## transfer of one hydrogen atom from adsorbed Mo(NH3)Br3 to the Mo/N-terminated β-Mo2N(001) surface to leave adsorbed Mo(NH2)Br3
rev-vdW-DF2 results
remark: the barrier may be far too high, as the path may not begin at the reactant's lowest pose
N-H distance in the transition state (breaking bond): 1.35 Å
magnitude of the transition state's imaginary frequency (rigid slab): 1163 cm-1
net Bader charge on the adsorbate in the transition state: -0.93 e
zero-point correction to the forward barrier: -0.17 eV

## reaction Ti(NH3)(Cp)* → Ti(NH2)(Cp)* + H* on N/Ti-terminated TiN(100)
rev-vdW-DF2 results
N-H distance in the transition state (breaking bond): 1.35 Å
magnitude of the transition state's imaginary frequency (rigid slab): 1380 cm-1
net Bader charge on the adsorbate in the transition state: 0.40 e
zero-point correction to the forward barrier: -0.13 eV

## the reaction NHN* → N2* + H* on Ir(211)
rev-vdW-DF2 results
N-H distance in the transition state (breaking bond): 1.22 Å
magnitude of the transition state's imaginary frequency (rigid slab): 868 cm-1
net Bader charge on the adsorbate in the transition state: -0.40 e
zero-point correction to the forward barrier: -0.19 eV

## reaction Ta(N(CH3)2)(NH3)* → Ta(N(CH3)2)(NH2)* + H* on N-terminated ε-TaN(10-11)
rev-vdW-DF2 results
N-H distance in the transition state (breaking bond): 1.40 Å
magnitude of the transition state's imaginary frequency (rigid slab): 1293 cm-1
net Bader charge on the adsorbate in the transition state: 0.61 e
zero-point correction to the forward barrier: -0.19 eV